Relaxed structures from a DFT study of these cases:
- MoCl5 adsorbed on a full inhibitor layer of butanethiol (bound by BuSH → C4H9S* + ½ H2; 7.0 per nm²) on bare Rh(111)
- the reaction [C4H9S]* + MoCl5 → Cl* + [C4H9S]MoCl4 at a full inhibitor layer of butanethiol (bound by BuSH → C4H9S* + ½ H2; 7.0 per nm²) on bare Rh(111)
- the reaction MoCl5 → MoCl4* + Cl* at a full inhibitor layer of butanethiol (bound by BuSH → C4H9S* + ½ H2; 7.0 per nm²) on bare Rh(111)
- MoCl5 adsorbed on a full inhibitor layer of butanethiol (bound by BuSH → C4H9S* + ½ H2; 7.0 per nm²), less one molecule per cell, on bare Rh(111)
- the reaction MoCl5 → MoCl4* + Cl* at a full inhibitor layer of butanethiol (bound by BuSH → C4H9S* + ½ H2; 7.0 per nm²), less one molecule per cell, on bare Rh(111)
- the reaction [C4H9S]* + MoCl5 → Cl* + [C4H9S]MoCl4 at a full inhibitor layer of butanethiol (bound by BuSH → C4H9S* + ½ H2; 7.0 per nm²), less one molecule per cell, on bare Rh(111)

They can include metastable forms and reference structures, such as a clean host or a free molecule. Learned potentials proposed many of the starting structures, and made any amorphous part.

A slab (C28Cl5H63MoRh64S7, net moment 9.1 μB), relaxed in r2SCAN+rVV10 with the first 32 atoms held:
168
Lattice="10.7142 0 0 -5.3571 9.2788 0 0 0 32.5" pbc="T T F"
Rh 0 1.546 6
Rh 2.679 1.546 6
Rh 5.357 1.546 6
Rh 8.036 1.546 6
Rh -1.339 3.866 6
Rh 1.339 3.866 6
Rh 4.018 3.866 6
Rh 6.696 3.866 6
Rh -2.679 6.186 6
Rh 0 6.186 6
Rh 2.679 6.186 6
Rh 5.357 6.186 6
Rh -4.018 8.506 6
Rh -1.339 8.506 6
Rh 1.339 8.506 6
Rh 4.018 8.506 6
Rh 1.339 0.773 8.187
Rh 4.018 0.773 8.187
Rh 6.696 0.773 8.187
Rh 9.375 0.773 8.187
Rh 0 3.093 8.187
Rh 2.679 3.093 8.187
Rh 5.357 3.093 8.187
Rh 8.036 3.093 8.187
Rh -1.339 5.413 8.187
Rh 1.339 5.413 8.187
Rh 4.018 5.413 8.187
Rh 6.696 5.413 8.187
Rh -2.679 7.732 8.187
Rh 0 7.732 8.187
Rh 2.679 7.732 8.187
Rh 5.357 7.732 8.187
Rh 1.336 2.328 10.314
Rh 4.012 2.318 10.338
Rh 6.694 2.309 10.349
Rh 9.373 2.313 10.34
Rh 5.353 4.635 10.344
Rh 8.031 4.641 10.304
Rh 1.353 6.949 10.339
Rh 2.672 9.263 10.337
Rh 0.007 0.003 10.378
Rh 2.682 0.005 10.368
Rh 2.701 4.648 10.414
Rh 0.009 4.65 10.35
Rh -1.347 6.96 10.35
Rh 4.014 6.963 10.385
Rh 6.694 6.959 10.353
Rh -0.015 9.262 10.354
Rh 5.376 1.5 12.516
Rh 8.026 1.54 12.518
Rh -0.019 1.556 12.509
Rh 6.694 3.826 12.487
Rh -1.344 3.857 12.512
Rh 1.323 3.882 12.493
Rh -2.707 6.133 12.53
Rh -0.035 6.157 12.5
Rh 5.363 6.206 12.528
Rh 1.301 8.504 12.497
Rh 2.626 1.566 12.568
Rh 4.056 3.805 12.585
Rh -4.02 8.5 12.584
Rh -1.386 8.537 12.593
Rh 4.046 8.537 12.577
Rh 2.731 6.174 12.965
S 1.024 7.074 14.22
S 1.358 2.592 14.303
S -2.509 4.608 14.265
S 8.554 0.428 14.387
S 4.661 2.382 14.415
S -2.731 8.088 14.413
S 4.397 5.806 14.497
H -1.206 2.31 15.555
H 6.785 2.515 15.557
H 1.542 4.635 15.56
H 5.369 7.72 15.603
H 3.009 3.67 15.682
H -0.584 4.643 15.677
H -1.451 6.199 15.686
H 1.339 8.854 15.746
H 1.547 0.422 15.818
H 3.293 0.663 15.817
H -0.235 0.853 15.78
C 9.462 1.242 15.772
C 5.778 2.855 15.795
C 1.921 3.632 15.765
H 5.778 3.947 15.831
C -1.562 5.118 15.778
C 4.529 7.063 15.838
H 3.615 7.654 15.817
C 0.741 7.944 15.83
H -0.314 8.219 15.761
C -2.853 9.189 15.889
H 7.724 1.343 17.035
H 8.26 3.635 17.041
C -2.283 4.714 17.048
H 2.109 6.818 17.042
C 8.731 0.918 17.064
H 5.387 1.165 17.079
C 5.214 2.248 17.077
H 4.127 2.374 17.084
H 0.36 3.107 17.127
C 1.45 3.081 17.092
H 7.442 5.178 17.063
H 5.675 5.792 17.123
H 0.465 6.233 17.092
C 4.703 6.293 17.136
C 1.066 7.142 17.07
H -3.541 7.575 17.14
H -1.811 7.782 17.127
C -2.752 8.335 17.145
H 3.24 9.116 17.131
H 1.73 2.031 17.176
H 3.959 5.488 17.171
H 1.782 4.899 18.21
H -0.238 1.002 18.309
C 9.458 1.4 18.313
H -1.148 2.484 18.271
H 6.87 2.77 18.349
C 5.784 2.871 18.347
C 2.021 3.836 18.295
H 3.113 3.777 18.263
H 5.589 3.947 18.331
H -0.513 4.686 18.268
C -1.517 5.117 18.306
H -1.376 6.198 18.296
C 0.814 7.966 18.337
H -0.214 8.341 18.317
H 1.445 8.857 18.313
H 3.291 0.658 18.405
C 4.578 7.126 18.405
H 3.605 7.621 18.407
H 5.322 7.931 18.407
C -2.829 9.153 18.432
H 1.566 0.392 18.465
C 8.769 1.023 19.613
H 7.734 1.362 19.642
C 5.221 2.274 19.629
C 1.526 3.314 19.64
C -2.187 4.724 19.616
C 1.056 7.213 19.639
H 5.401 1.197 19.685
H 4.145 2.434 19.71
H 0.444 3.408 19.743
H 8.447 3.644 19.737
H 7.521 5.138 19.682
H 3.961 5.487 19.686
H 5.688 5.811 19.729
H 0.396 6.35 19.74
C 4.708 6.285 19.666
H 2.082 6.847 19.714
C -2.674 8.333 19.705
H 1.773 2.26 19.781
H -3.452 7.57 19.784
H -1.707 7.83 19.757
H 3.408 9.223 19.779
H 9.282 1.483 20.458
H 5.687 2.725 20.507
H 1.977 3.87 20.464
H -1.623 5.103 20.47
H 0.891 7.862 20.501
H 4.574 6.884 20.567
H -2.756 8.972 20.585
Cl -5.194 8.997 22.162
Cl 6.888 0.644 22.46
Cl 3.03 7.143 22.956
Cl -1.247 2.401 23.181
Mo 8.938 0.121 23.295
Cl 3.705 9.259 25.496

A slab (C28Cl5H63MoRh64S7, net moment 9.1 μB), relaxed in r2SCAN+rVV10 with the first 32 atoms held:
168
Lattice="10.7142 0 0 -5.3571 9.2788 0 0 0 32.5" pbc="T T F"
Rh 0 1.546 6
Rh 2.679 1.546 6
Rh 5.357 1.546 6
Rh 8.036 1.546 6
Rh -1.339 3.866 6
Rh 1.339 3.866 6
Rh 4.018 3.866 6
Rh 6.696 3.866 6
Rh -2.679 6.186 6
Rh 0 6.186 6
Rh 2.679 6.186 6
Rh 5.357 6.186 6
Rh -4.018 8.506 6
Rh -1.339 8.506 6
Rh 1.339 8.506 6
Rh 4.018 8.506 6
Rh 1.339 0.773 8.187
Rh 4.018 0.773 8.187
Rh 6.696 0.773 8.187
Rh 9.375 0.773 8.187
Rh 0 3.093 8.187
Rh 2.679 3.093 8.187
Rh 5.357 3.093 8.187
Rh 8.036 3.093 8.187
Rh -1.339 5.413 8.187
Rh 1.339 5.413 8.187
Rh 4.018 5.413 8.187
Rh 6.696 5.413 8.187
Rh -2.679 7.732 8.187
Rh 0 7.732 8.187
Rh 2.679 7.732 8.187
Rh 5.357 7.732 8.187
Rh 1.336 2.328 10.315
Rh 4.012 2.318 10.338
Rh 9.373 2.313 10.341
Rh 5.352 4.635 10.346
Rh 8.032 4.641 10.303
Rh 1.353 6.951 10.337
Rh 2.672 9.263 10.338
Rh 0.007 0.004 10.378
Rh 2.683 0.004 10.367
Rh 6.692 2.309 10.351
Rh 0.009 4.65 10.35
Rh 2.7 4.646 10.415
Rh -1.348 6.959 10.352
Rh 4.013 6.962 10.385
Rh 6.692 6.959 10.355
Rh -0.016 9.262 10.355
Rh 5.376 1.501 12.517
Rh 8.026 1.54 12.521
Rh -0.02 1.556 12.509
Rh 6.696 3.827 12.486
Rh -1.344 3.858 12.512
Rh 1.323 3.881 12.495
Rh -2.706 6.135 12.532
Rh -0.033 6.157 12.496
Rh 5.362 6.206 12.531
Rh 1.3 8.504 12.501
Rh 2.625 1.567 12.568
Rh 4.056 3.809 12.585
Rh -4.019 8.5 12.585
Rh -1.387 8.538 12.596
Rh 4.047 8.536 12.575
Rh 2.732 6.177 12.973
S 1.021 7.074 14.218
S 1.365 2.596 14.306
S -2.5 4.615 14.267
S 8.563 0.428 14.388
S 4.671 2.394 14.413
S -2.731 8.094 14.418
S 4.399 5.814 14.504
H -1.188 2.307 15.558
H 6.795 2.526 15.556
H 1.544 4.636 15.57
H 5.378 7.729 15.602
H 3.018 3.679 15.681
H -0.575 4.628 15.68
H -1.417 6.198 15.681
H 1.342 8.854 15.744
H 1.575 0.45 15.824
H 3.325 0.656 15.825
H -0.228 0.842 15.787
C 9.473 1.24 15.776
C 5.788 2.866 15.795
C 1.931 3.635 15.769
H 5.788 3.958 15.83
C -1.545 5.119 15.777
C 4.538 7.073 15.842
H 3.624 7.665 15.823
C 0.749 7.941 15.832
H -0.309 8.209 15.772
C -2.836 9.197 15.895
H 7.73 1.349 17.03
H 8.252 3.655 17.044
H 2.13 6.827 17.04
C 8.736 0.922 17.065
H 5.405 1.176 17.08
C 5.225 2.257 17.077
H 4.138 2.377 17.081
H 0.381 3.091 17.138
C 1.471 3.078 17.099
C -2.271 4.73 17.05
H 7.464 5.215 17.068
H 5.687 5.804 17.126
H 0.491 6.226 17.093
C 4.715 6.305 17.141
C 1.084 7.141 17.071
H -3.56 7.599 17.146
H -1.825 7.765 17.13
H 3.243 9.121 17.137
H 1.765 2.032 17.183
H 3.971 5.501 17.179
C -2.754 8.34 17.151
H 1.79 4.902 18.211
H -0.241 1.01 18.325
C 9.455 1.409 18.317
H -1.151 2.494 18.269
H 6.876 2.794 18.349
C 5.79 2.886 18.347
C 2.037 3.842 18.299
H 3.13 3.79 18.266
H 5.585 3.96 18.331
H -0.499 4.666 18.264
C -1.493 5.118 18.306
H -1.329 6.197 18.294
C 0.824 7.965 18.336
H -0.207 8.329 18.314
H 1.448 8.861 18.309
H 3.322 0.653 18.405
C 4.594 7.138 18.411
H 3.623 7.636 18.416
H 5.341 7.94 18.414
C -2.808 9.158 18.439
H 1.594 0.41 18.483
C 8.752 1.04 19.611
H 7.71 1.36 19.615
C 5.232 2.283 19.628
C 1.546 3.319 19.645
C -2.168 4.741 19.617
C 1.074 7.219 19.642
H 5.417 1.206 19.682
H 4.154 2.436 19.71
H 0.462 3.401 19.747
H 8.429 3.663 19.732
H 7.556 5.191 19.691
H 3.972 5.499 19.69
H 5.701 5.814 19.729
C 4.723 6.294 19.671
H 0.421 6.351 19.748
H 2.102 6.863 19.718
H -1.696 7.808 19.743
C -2.651 8.335 19.71
H 1.805 2.268 19.791
H -3.446 7.593 19.805
H 3.407 9.242 19.794
H 9.242 1.523 20.457
H 5.696 2.735 20.507
H 1.991 3.884 20.467
H -1.586 5.093 20.47
H 0.904 7.871 20.5
H 4.595 6.891 20.573
H -2.7 8.976 20.591
Cl -5.164 9.07 22.119
Cl 6.92 0.677 22.483
Cl 3.095 7.198 22.989
Cl -1.223 2.471 23.144
Mo 8.989 0.185 23.289
Cl 9.16 0.071 25.489

A slab (C24Cl5H54MoRh64S6, net moment 8.9 μB), relaxed in r2SCAN+rVV10 with the first 32 atoms held:
154
Lattice="10.7142 0 0 -5.3571 9.2788 0 0 0 32.5" pbc="T T F"
Rh 0 1.546 6
Rh 2.679 1.546 6
Rh 5.357 1.546 6
Rh 8.036 1.546 6
Rh -1.339 3.866 6
Rh 1.339 3.866 6
Rh 4.018 3.866 6
Rh 6.696 3.866 6
Rh -2.679 6.186 6
Rh 0 6.186 6
Rh 2.679 6.186 6
Rh 5.357 6.186 6
Rh -4.018 8.506 6
Rh -1.339 8.506 6
Rh 1.339 8.506 6
Rh 4.018 8.506 6
Rh 1.339 0.773 8.187
Rh 4.018 0.773 8.187
Rh 6.696 0.773 8.187
Rh 9.375 0.773 8.187
Rh 0 3.093 8.187
Rh 2.679 3.093 8.187
Rh 5.357 3.093 8.187
Rh 8.036 3.093 8.187
Rh -1.339 5.413 8.187
Rh 1.339 5.413 8.187
Rh 4.018 5.413 8.187
Rh 6.696 5.413 8.187
Rh -2.679 7.732 8.187
Rh 0 7.732 8.187
Rh 2.679 7.732 8.187
Rh 5.357 7.732 8.187
Rh 1.333 2.32 10.348
Rh 4.014 2.32 10.323
Rh 9.369 2.321 10.345
Rh 5.354 4.626 10.345
Rh 8.028 4.639 10.309
Rh 1.347 6.947 10.343
Rh 6.688 6.952 10.349
Rh -2.682 9.27 10.341
Rh 2.672 9.265 10.341
Rh 5.352 9.269 10.344
Rh 6.699 2.314 10.363
Rh 2.687 4.649 10.397
Rh 0.01 4.651 10.363
Rh -1.345 6.958 10.36
Rh 4.013 6.953 10.37
Rh -0.019 9.262 10.35
Rh 5.377 1.517 12.519
Rh 2.625 1.569 12.494
Rh 1.323 3.835 12.495
Rh 6.698 3.838 12.494
Rh -1.323 3.87 12.549
Rh -2.711 6.165 12.507
Rh -0.021 6.158 12.528
Rh 5.356 6.194 12.543
Rh -4.025 8.504 12.546
Rh 1.307 8.531 12.489
Rh 4.032 8.496 12.506
Rh 8.021 1.537 12.554
Rh 0.006 1.563 12.554
Rh 4.011 3.821 12.567
Rh -1.395 8.553 12.616
Rh 2.702 6.163 12.981
S 1.066 7.166 14.222
S 9.371 0.94 14.269
S 4.426 2.39 14.333
S -2.47 4.751 14.269
S -2.826 8.309 14.445
S 4.357 5.793 14.508
H -1.344 6.44 15.54
H 1.033 0.46 15.618
H 2.633 1.216 15.554
H 6.469 2.222 15.562
H 5.824 3.877 15.618
H 1.692 8.968 15.637
C 2.102 0.281 15.739
H -0.174 2.434 15.75
C 5.569 2.821 15.722
H 8.795 2.762 15.692
H 5.468 7.538 15.71
H -0.042 8.625 15.677
C 9.547 1.981 15.804
H -0.662 4.82 15.843
C -1.584 5.401 15.767
H 3.717 7.77 15.784
C 0.952 8.176 15.781
C 4.513 7.03 15.867
H -3.348 5.908 16.858
C 4.888 2.511 17.04
C -2.465 5.272 16.989
H 10.051 0.35 17.113
H 8.342 0.726 17.057
C 9.34 1.179 17.069
H 4.592 1.457 17.056
H 3.964 3.097 17.123
H 7.876 4.248 17.068
H 0.478 6.553 17.117
C 1.124 7.432 17.086
H -1.858 8.695 17.11
C -2.922 8.954 17.092
H 5.299 5.526 17.177
H 3.561 5.638 17.208
C 4.474 6.245 17.17
H 2.146 7.067 17.181
H -3.454 8.004 17.207
H 6.729 2.252 18.114
H 1.05 0.852 18.24
H 2.649 1.528 18.184
C 5.786 2.797 18.238
H 8.778 2.888 18.239
H 6.048 3.859 18.243
H -1.427 6.701 18.209
H -0.241 8.693 18.162
H 1.402 9.266 18.186
C 2.107 0.584 18.273
C 9.491 2.064 18.304
H -0.232 2.528 18.308
C -1.732 5.653 18.273
C 0.795 8.357 18.26
H -0.811 5.065 18.359
C 4.556 7.114 18.419
H 5.504 7.663 18.42
H 3.772 7.878 18.386
C -2.573 5.458 19.523
H 7.218 6.038 19.467
C 9.275 1.319 19.613
H 4.94 1.359 19.623
C 5.144 2.43 19.566
C 0.993 7.713 19.623
C -2.942 9.217 19.617
H 8.282 0.862 19.657
H 4.197 2.957 19.709
H 7.87 4.409 19.667
H 3.456 5.767 19.717
C 4.414 6.291 19.69
H 0.459 6.766 19.703
H -1.91 8.863 19.669
H 10.015 0.528 19.753
H 5.191 5.528 19.764
H 2.044 7.505 19.819
H -3.588 8.355 19.804
Cl 1.44 3.823 20.066
H 2.261 0.651 20.427
H 5.795 2.688 20.403
H -2.029 5.779 20.412
H 0.635 8.369 20.42
H 9.373 2 20.459
H 4.481 6.916 20.583
Cl 3.705 4.27 22.4
Cl 0.039 5.633 22.401
Cl 0.722 1.792 22.546
Mo 1.488 3.908 22.501
Cl 1.515 4.006 24.801

A slab (C24H54Rh64S6, net moment 6.6 μB), relaxed in r2SCAN+rVV10 with the first 32 atoms held:
148
Lattice="10.7142 0 0 -5.3571 9.2788 0 0 0 27.5" pbc="T T F"
Rh 0 1.546 6
Rh 2.679 1.546 6
Rh 5.357 1.546 6
Rh 8.036 1.546 6
Rh -1.339 3.866 6
Rh 1.339 3.866 6
Rh 4.018 3.866 6
Rh 6.696 3.866 6
Rh -2.679 6.186 6
Rh 0 6.186 6
Rh 2.679 6.186 6
Rh 5.357 6.186 6
Rh -4.018 8.506 6
Rh -1.339 8.506 6
Rh 1.339 8.506 6
Rh 4.018 8.506 6
Rh 1.339 0.773 8.187
Rh 4.018 0.773 8.187
Rh 6.696 0.773 8.187
Rh 9.375 0.773 8.187
Rh 0 3.093 8.187
Rh 2.679 3.093 8.187
Rh 5.357 3.093 8.187
Rh 8.036 3.093 8.187
Rh -1.339 5.413 8.187
Rh 1.339 5.413 8.187
Rh 4.018 5.413 8.187
Rh 6.696 5.413 8.187
Rh -2.679 7.732 8.187
Rh 0 7.732 8.187
Rh 2.679 7.732 8.187
Rh 5.357 7.732 8.187
Rh 1.338 2.314 10.342
Rh 4.012 2.317 10.317
Rh 9.369 2.321 10.337
Rh -0.011 4.632 10.337
Rh 1.331 6.957 10.329
Rh 4.027 6.954 10.326
Rh 5.36 9.271 10.334
Rh 2.663 0.003 10.372
Rh 5.342 0.005 10.357
Rh 8.046 0.003 10.352
Rh 6.684 2.324 10.36
Rh 2.688 4.635 10.351
Rh 5.369 4.64 10.391
Rh -2.688 4.664 10.353
Rh -4.012 6.956 10.361
Rh -1.363 6.963 10.365
Rh 2.611 1.54 12.55
Rh 8.039 1.513 12.493
Rh -0.013 1.567 12.495
Rh -1.279 3.823 12.535
Rh 6.656 3.842 12.529
Rh 1.319 3.882 12.488
Rh 0.053 6.177 12.47
Rh 2.63 6.184 12.49
Rh -1.316 8.512 12.523
Rh 1.344 8.502 12.485
Rh 5.385 1.512 12.559
Rh 3.988 3.922 12.565
Rh 5.328 6.147 12.561
Rh -4.019 8.528 12.567
Rh 3.936 8.537 12.575
Rh -2.58 6.213 12.965
S 3.993 2.311 14.109
S 5.293 7.713 14.112
S 8.074 4.321 14.193
S -1.842 7.742 14.582
H 0.506 7.968 15.026
H -0.561 2.886 15.174
H 0.037 6.283 15.202
C -0.261 7.309 15.452
C 4.095 2.107 15.932
C -2.002 4.278 15.933
C 5.377 7.684 15.936
H 0.254 0.529 15.972
H 5.975 1.073 15.973
H 6.118 2.817 15.982
H 3.511 1.206 16.15
C -1.012 3.14 16.143
H -1.531 5.252 16.057
H 6.409 7.399 16.159
H 3.962 9.255 16.199
H 4.693 6.895 16.263
C 5.535 1.985 16.394
H 3.593 2.982 16.356
H 9.169 2.247 16.48
C 5 9.05 16.479
H 7.835 4.234 16.584
H 0.682 4.332 16.683
C -0.395 7.533 16.948
C 0.103 3.51 17.12
H -0.764 8.552 17.124
H 0.796 2.663 17.195
H 1.678 8.004 17.247
H -1.157 6.865 17.371
H 1.294 6.32 17.521
C 0.926 7.338 17.687
H 1.875 0.588 17.866
C 5.617 1.98 17.917
C 5.186 9.168 17.99
H 7.48 0.869 18.055
H 7.671 2.619 18.147
H -3.611 8.147 18.207
H 10.106 0.838 18.317
H 4.965 1.188 18.308
H 5.211 2.926 18.293
C 7.031 1.787 18.443
H -1.099 4.733 18.45
C -4.064 9.119 18.412
C -0.388 3.906 18.507
H 4.62 8.379 18.5
H -0.894 3.073 19.002
H 2.823 2.328 19.14
H 0.437 4.232 19.143
C 0.801 7.6 19.18
H 5.735 5.948 19.356
H 0.442 8.614 19.37
H 1.409 0.041 19.479
H 7.051 1.727 19.535
S 3.213 4.589 19.532
H -2.58 6.409 19.496
H 0.088 6.906 19.638
H 1.757 7.48 19.694
C 2.903 2.873 20.087
H 7.772 4.805 20.106
H 3.771 0.242 20.325
C -3.06 5.874 20.323
C 6.167 6.218 20.326
H 6.028 7.297 20.444
H 4.962 2.431 20.494
H 1.926 2.833 20.575
C 3.988 2.287 20.971
S 3.585 5.63 21.238
C 3.797 0.803 21.267
C 5.398 5.499 21.42
H 5.665 4.442 21.466
H -1.271 6.041 21.545
C -2.346 6.218 21.623
H 5.888 0.42 21.685
H 2.824 0.643 21.745
H 4.012 2.843 21.914
H -2.493 7.272 21.876
C 4.913 0.268 22.155
H -0.552 8.478 22.345
H 5.591 5.933 22.406
H -2.717 5.621 22.459
H 4.925 0.783 23.119

A slab (C24Cl5H54MoRh64S6, net moment 8.5 μB), relaxed in r2SCAN+rVV10 with the first 32 atoms held:
154
Lattice="10.7142 0 0 -5.3571 9.2788 0 0 0 32.5" pbc="T T F"
Rh 0 1.546 6
Rh 2.679 1.546 6
Rh 5.357 1.546 6
Rh 8.036 1.546 6
Rh -1.339 3.866 6
Rh 1.339 3.866 6
Rh 4.018 3.866 6
Rh 6.696 3.866 6
Rh -2.679 6.186 6
Rh 0 6.186 6
Rh 2.679 6.186 6
Rh 5.357 6.186 6
Rh -4.018 8.506 6
Rh -1.339 8.506 6
Rh 1.339 8.506 6
Rh 4.018 8.506 6
Rh 1.339 0.773 8.187
Rh 4.018 0.773 8.187
Rh 6.696 0.773 8.187
Rh 9.375 0.773 8.187
Rh 0 3.093 8.187
Rh 2.679 3.093 8.187
Rh 5.357 3.093 8.187
Rh 8.036 3.093 8.187
Rh -1.339 5.413 8.187
Rh 1.339 5.413 8.187
Rh 4.018 5.413 8.187
Rh 6.696 5.413 8.187
Rh -2.679 7.732 8.187
Rh 0 7.732 8.187
Rh 2.679 7.732 8.187
Rh 5.357 7.732 8.187
Rh 0.005 0.002 10.326
Rh 8.032 0.013 10.344
Rh -0.023 4.644 10.349
Rh 4.017 6.945 10.309
Rh -4.008 6.955 10.341
Rh 1.325 6.96 10.317
Rh -2.684 9.278 10.335
Rh 5.347 0.004 10.364
Rh -1.323 2.317 10.364
Rh 1.344 2.346 10.359
Rh 4.012 2.343 10.361
Rh 6.683 2.321 10.361
Rh 2.682 4.644 10.403
Rh 5.377 4.641 10.364
Rh -2.679 4.653 10.352
Rh -1.355 6.955 10.366
Rh 0.008 1.546 12.549
Rh 8.028 1.532 12.479
Rh 2.68 1.57 12.506
Rh -1.301 3.82 12.523
Rh 6.636 3.82 12.513
Rh 0.022 6.187 12.471
Rh 2.628 6.215 12.492
Rh 5.347 6.155 12.495
Rh -4.022 8.501 12.515
Rh -1.347 8.509 12.52
Rh 1.33 8.529 12.5
Rh 3.987 8.562 12.495
Rh 5.348 1.519 12.578
Rh 1.33 3.883 12.664
Rh 4.021 3.9 12.702
Rh -2.616 6.181 12.912
S 5.266 7.675 14.103
S 8.017 4.309 14.176
Cl 1.929 7.495 14.518
S -2.163 7.767 14.502
S 4.656 1.31 14.73
Mo 2.656 2.711 14.728
Cl 0.621 1.348 14.852
Cl 0.938 4.456 14.953
Cl 4.191 4.54 15.023
H 6.888 1.587 15.359
H -0.488 6.446 15.705
H -0.192 8.172 15.749
H -1.177 2.689 15.753
C 5.967 1.883 15.866
H 5.919 2.969 15.897
C -0.967 7.414 15.853
C 5.506 7.653 15.923
C -2.486 4.356 16.01
H -4.25 8.163 16.046
H -1.871 5.238 16.163
H 5.618 6.597 16.178
H 4.029 9.205 16.18
H 7.231 4.542 16.418
C -1.784 3.119 16.55
C 4.405 8.33 16.72
H 8.204 2.359 16.837
H 3.562 7.647 16.852
Cl 2.612 2.325 17.116
C -1.67 7.555 17.194
H 4.896 0.713 17.334
C 5.839 1.258 17.259
H -2.534 6.883 17.26
H -2.077 8.57 17.281
H 6.637 0.518 17.395
H -0.16 4.218 17.396
C -0.865 3.448 17.725
H 0.411 0.206 17.916
H -0.252 2.568 17.936
C 4.957 8.763 18.078
H 6.783 2.886 18.314
H 5.035 2.969 18.27
H -0.331 6.254 18.272
H 0.144 7.934 18.297
C 5.877 2.281 18.39
C -0.725 7.272 18.36
H 8.774 0.952 18.476
H 5.403 7.9 18.588
H 1.588 4.287 18.844
H -2.296 4.707 18.782
C 9.232 0.086 18.96
C -1.581 3.904 18.989
S 3.407 5.67 19.213
H 3.088 8.632 19.154
H 8.586 3.085 19.461
H -0.868 4.286 19.722
C -1.421 7.452 19.7
C 5.822 1.611 19.755
C 2.061 4.586 19.785
H -2.274 6.775 19.796
H -1.805 8.47 19.799
H 9.633 0.41 19.923
H 6.65 0.909 19.885
H 4.893 1.048 19.872
H 0.903 2.095 19.895
H 3.263 2.83 19.996
H 6.166 5.102 20.251
H 1.351 5.195 20.351
H -0.745 7.263 20.537
H 5.871 2.341 20.565
C 2.497 3.362 20.567
C 1.329 2.421 20.85
S 4.259 6.39 20.915
H 2.539 0.652 21.164
C 5.683 5.284 21.214
H 0.534 2.965 21.374
H 2.956 3.679 21.511
H -2.346 4.889 21.487
H 5.325 4.329 21.605
C 1.741 1.204 21.667
H 0.906 0.516 21.815
H -3.769 6.926 21.79
C 6.641 5.952 22.189
C -2.836 5.096 22.444
H 2.115 1.497 22.651
H 7.573 4.124 22.847
H -1.534 6.736 23.001
H 6.129 6.151 23.137
C -1.85 5.765 23.391
H -0.956 5.155 23.533
H -2.299 5.934 24.372

A slab (C20ClH45Rh64S5, net moment 7.5 μB), relaxed in r2SCAN+rVV10 with the first 32 atoms held:
135
Lattice="10.7142 0 0 -5.3571 9.2788 0 0 0 32.5" pbc="T T F"
Rh 0 1.546 6
Rh 2.679 1.546 6
Rh 5.357 1.546 6
Rh 8.036 1.546 6
Rh -1.339 3.866 6
Rh 1.339 3.866 6
Rh 4.018 3.866 6
Rh 6.696 3.866 6
Rh -2.679 6.186 6
Rh 0 6.186 6
Rh 2.679 6.186 6
Rh 5.357 6.186 6
Rh -4.018 8.506 6
Rh -1.339 8.506 6
Rh 1.339 8.506 6
Rh 4.018 8.506 6
Rh 1.339 0.773 8.187
Rh 4.018 0.773 8.187
Rh 6.696 0.773 8.187
Rh 9.375 0.773 8.187
Rh 0 3.093 8.187
Rh 2.679 3.093 8.187
Rh 5.357 3.093 8.187
Rh 8.036 3.093 8.187
Rh -1.339 5.413 8.187
Rh 1.339 5.413 8.187
Rh 4.018 5.413 8.187
Rh 6.696 5.413 8.187
Rh -2.679 7.732 8.187
Rh 0 7.732 8.187
Rh 2.679 7.732 8.187
Rh 5.357 7.732 8.187
Rh 1.336 2.324 10.328
Rh 4.019 2.313 10.316
Rh 6.681 2.3 10.342
Rh 9.362 2.315 10.342
Rh 5.352 4.628 10.331
Rh 0.007 4.651 10.345
Rh -4.019 6.96 10.325
Rh -1.324 6.964 10.349
Rh 4.008 6.956 10.332
Rh -2.669 9.277 10.345
Rh -0.005 0.019 10.358
Rh -2.668 4.643 10.374
Rh 2.67 4.632 10.373
Rh 1.352 6.976 10.38
Rh 0.009 9.265 10.424
Rh 2.665 9.261 10.353
Rh -0.018 1.525 12.504
Rh 2.634 1.536 12.525
Rh 5.338 1.548 12.545
Rh 8.02 1.564 12.499
Rh 4.031 3.828 12.525
Rh -1.375 3.876 12.522
Rh 1.324 3.869 12.483
Rh 6.711 3.87 12.472
Rh -2.702 6.126 12.539
Rh 0.02 6.169 12.523
Rh 5.373 6.186 12.507
Rh -4.07 8.52 12.513
Rh 4.039 8.516 12.479
Rh 2.753 6.182 12.597
Rh -1.372 8.502 12.564
Rh 1.318 8.523 12.976
S -2.801 7.826 14.196
S 3.818 2.316 14.26
S 4.237 5.939 14.397
S 7.744 0.648 14.495
Cl -0.036 3.072 14.457
S 0.948 6.775 14.466
H 6.374 2.515 15.17
H 3.218 7.843 15.433
H 2.627 3.963 15.524
H 4.974 7.983 15.489
H 1.685 0.254 15.616
H -1.172 6.507 15.568
C 4.137 7.295 15.632
C 6.739 1.626 15.689
C 3.423 3.271 15.806
C -2.932 8.752 15.802
C -0.2 6.854 15.915
H -1.956 9.225 15.917
H 5.877 1.009 15.963
H 4.332 3.856 15.965
H -0.277 7.895 16.242
H 8.411 2.629 16.595
H 0.567 4.965 16.576
H 2.086 2.021 16.937
C 7.57 1.997 16.904
H -2.702 6.94 16.937
H -4.329 7.564 16.906
C 3.077 2.473 17.043
H 3.286 5.906 17.002
C 0.355 5.951 17.006
C 4.067 6.671 17.015
C -3.284 7.862 16.976
H 3.79 1.655 17.184
H 4.996 6.141 17.26
H 8.004 1.098 17.353
H 1.308 6.354 17.363
H 6.358 3.668 17.504
H -1.551 5.39 17.815
H 2.832 8.234 17.798
C 6.71 2.723 17.935
H 5.812 2.126 18.131
H 2.373 4.181 18.138
C 3.74 7.695 18.095
H 4.532 8.452 18.143
C -0.603 5.797 18.183
H 1.752 0.213 18.345
C 3.106 3.381 18.273
H 4.083 3.873 18.327
C -3.042 8.555 18.314
H -1.985 8.84 18.384
H -0.829 6.786 18.594
H 0.113 3.884 18.91
H 8.309 3.626 19.08
C 7.439 2.989 19.242
C -0.063 4.896 19.284
H 2.66 6.393 19.441
H -2.901 6.737 19.497
C 3.526 7.056 19.461
H 6.215 7.473 19.489
C -3.431 7.692 19.505
H 1.841 2.195 19.586
C 2.833 2.652 19.58
H 3.563 1.856 19.748
H 7.793 2.055 19.687
H 0.883 5.271 19.68
H 4.385 6.449 19.758
H 6.793 3.483 19.97
H -0.762 4.825 20.12
H 3.359 7.804 20.238
H 2.885 3.338 20.429
H -3.209 8.193 20.45
